Simulation summary

formula, symmetry, theory, L*, colour parameter a*, colour coordinate b*, chroma C*
K4Ag3Br10, I4/mmm, r2SCAN+rVV10, 37, 7, 35, 36